Simulation summary

Q: What does r2SCAN+SOC give for a lithium-on-gallium substitution (LiGa) (10-fold site) in BaZn2Ga6 (space group P4/mmm) (substitution level 1/24)?
A: The near-Fermi-level density of states (DOS, window half-width ≈ 0.4 eV) is 0.308 states/eV per atom.

Q: What does HSE03 give for a (0001)-oriented surface of Mg3Zr4 (space group P6_3/m) (slab thickness = 5.0 Å) (remark: doubtful: it includes the strain energy of another functional's geometry)?
A: The surface energy is 1.22 J/m2.

Q: What does GAM give for a niobium-on-selenium substitution (NbSe) (site 2 of 2) in epsilon-InSe (substitution level 1/16) (remark: doubtful: the moment doesn't fit the electron count, so bands are partly filled on this k-mesh)?
A: The total spin moment ms of the cell is 0.779 μ_B and the largest atomic spin magnetic moment is 0.670 μ_B.

Q: What does HISS+SOC give for a (101)-oriented surface of Nb2WSi2 (space group P4/mbm) (slab thickness = 9.3 Å) (remark: doubtful: it includes the strain energy of another functional's geometry)?
A: The surface energy is 2.74 J/m2.